DFT results

At the DFT-r2SCAN level, an O atom (bonded to 2 In and 1 Ga; 3.18 Å from the defect) at an O vacancy (charge +2; the missing O was bonded to 3 In and 1 Ga; nearest metals In at 2.1 Å, Ga at 2.3 Å, In at 2.5 Å, In at 3.0 Å and Ga at 3.3 Å) in amorphous InGaZnO₄ (remark: such values missed their lab check; a learned potential made the glass; includes a lasting rearrangement of the glass) shows a C_Q(¹⁷O) of 4.73 MHz and an asymmetry parameter η of the electric field gradient tensor of 0.69.
At the LAK on r²SCAN geometries level, an O atom (bonded to 3 Ga and 1 Zn; 3.08 Å from the defect) at an O vacancy holding one H (charge +1; as H on metal; the missing O was bonded to 1 Ga and 3 Zn; nearest metals Ga at 1.7 Å, Zn at 2.1 Å, Zn at 2.1 Å, Zn at 2.3 Å and Ga at 3.0 Å) in amorphous mixed oxide of indium, gallium and zinc in the atomic proportions 1:3:2 (remark: such values missed their lab check; a learned potential made the glass) shows a C_Q(¹⁷O) of -2.90 MHz.